Computed values

We ran AM05 on Yb2CoNi3Si4 in C222 (remark: doubtful: it includes the strain energy of another functional's geometry) and found that its mixing enthalpy with respect to I4/mmm YbNi₂Si₂ and I4/mmm YbCo₂Si₂ is 10.19 meV per atom.